DFT results

compound, space group, system, functional, remark, volume [Å^3/atom]
Nb3Si2, #127, ε_biax = -3% in the (110) plane, r²SCAN, -, 15.2
chalcopyrite-type CuPN2, -, ε_biax = -1.2% in the (001) plane, r²SCAN, -, 9.4
Pt7Al, Fm-3m, +1% uniaxial strain along [111], GFN1-xTB (tight binding), -, 16.3
AgTlVF6, #216, ε_biax = -3% in the (111) plane, PET-OMat-S (machine-learned potential), -, 17.9
Cu3In2, C2/m, -, r²SCAN, -, 16.1
O1-nickel dioxide, #164, uniaxial strain ε = -1.5% along [0001], rVV10, doubtful: it relaxed to a cell whose proportions differ from the given one's by over 8%, 9.9
Ag2PbSnO4, P-6m2, at 9 GPa, GGA-PBEsol, -, 15.2
WSe3O12, #5, uniaxial strain ε = -2% along [001], HSE, -, 9.4
NiLu2S4, Fd-3m, -, MS-PBEl, not the ground state, 22.0
MnWSe4, #13, -, GGA-PBEsol, -, 18.4
SiGe4, #166, -, GGA-PBEsol, -, 22.2
TaSe5, #63, under an applied pressure of 3 GPa, r2SCAN+D3(BJ), -, 22.8